First-principles data

With DFT-r2SCAN, we obtain for ZrVAl (Amm2, no. 38) an elastic shear modulus of 68 GPa and a Young modulus of 170 GPa.